Calculated properties

DFT-r2SCAN gives a vacancy on the S sublattice in zinc-blende ZnS in F-43m, No. 216 (total magnetization (μB): 1 for q = +1, 0 for q = 0) (remark: one charge is never the lowest (negative U); one vibration describes it poorly; from an extrapolated curve; such values missed their lab check) a S (q = +1, from the q = 0 geometry) of 130.
r2SCAN+rVV10//rev-vdW-DF2 gives the reaction CHC(O)CHC(CH)O* + O* → CHC(O)CC(CH)O* + OH* on Ir(100) (remark: not checked against measurements) an energy change of the surface reaction, each species adsorbed on its own of -0.37 eV.
optB88-vdW//rev-vdW-DF2 predicts that the reaction H2* → 2 H* on Al-terminated Al3Ta(110) precovered with 8.6 Cl per nm² (1.4 nm² cell) (remark: the same calculation in rev-vdW-DF2 missed its lab check on clean surfaces' barriers; the layer has a lower arrangement that the search missed; the surface itself rearranges; may include a further rebuilding of the surface; the saddle is mainly another motion than the bond's breaking; it binds differently on the clean surface) has a ΔETS relative to the clean surface (gas-phase reference for both) of -0.22 eV.
rev-vdW-DF2 gives the band of the C-H stretch of CH2 bonded to C and N (the higher in wavenumber of 2 such; 7 modes per cell) at the reacting site after the step O-H* + Hf(NEt2)4 → O-Hf(NEt2)3* + HNEt2 on SiO2(101) (α-cristobalite, 4.9 single silanols/nm²) (1.6 nm² surface cell) (remark: the product may have lower forms) a mean internuclear distance r of the bonds taking part in the stretch of 1.108 angstrom.